methylated a-SiO2 (SiOCH model) with 2.8 Si-CH3 and 1.4 OH per nm², reaction Ru(tmm)(CO)3 → Ru(tmm)(CO)2* + CO (Ru(tmm)(CO)3 = tricarbonyl(trimethylenemethane)ruthenium) at a full inhibitor layer of 1,3-dimethylimidazol-2-ylidene (bound by IMe + H* → C5H9N2*; 0.7 per nm²), cell footprint 1.45 nm², gas pressure set to 10 Pa | transition-state theory on HSE06-D3(BJ)//r2SCAN+rVV10 (remark: not checked against measurements; an unconfirmed saddle; one patch of a glass that a learned potential made; the slab may have a lower form; with estimated vibrations) | lg(r_net / s⁻¹) per site, competing pathways excluded, T = 150 °C: -14.7 | lg(r_net / s⁻¹) per site, competing pathways excluded, T = 250 °C: -12.0 | lg(r_net / s⁻¹) per site, competing pathways excluded, T = 350 °C: -10.2
amorphous Si3N4 film surface with NH2 and NH site densities of 4.3 and 4.3 nm⁻², respectively, reaction RuO4 → RuO4* (in which the surface's Si-N bond parts) at a full inhibitor layer of benzotriazole (bound by benzotriazole + NH2* → C6H4N3* + NH3; 3.4 per nm²), less one molecule per cell,, cell footprint 1.16 nm², gas pressure set to 10 Pa | transition-state theory on rev-vdW-DF2//r2SCAN+rVV10 (remark: not checked against measurements; from a constrained structure, not a true saddle; its edge-sharing tetrahedra may be unusually reactive; one patch of a glass that a learned potential made; the final products' energy is unknown; the slab has a lower form; with estimated vibrations) | lg(r_net / s⁻¹) per site, competing pathways excluded, T = 150 °C: -47.0 | lg(r_net / s⁻¹) per site, competing pathways excluded, T = 250 °C: -37.9 | lg(r_net / s⁻¹) per site, competing pathways excluded, T = 350 °C: -31.6